{"compound": "Ag2Au3Ge", "space_group": "P21/m", "method": "DFT (r2SCAN)", "mean interband ε2 from 800 to 2500 nm": 40}
{"compound": "Ti₄AuC₂", "space_group": "Cmcm, No. 63", "method": "DFT (r2SCAN)", "interband ε2 (3 eV)": 14, "interband ε2 (5 eV)": 9.4}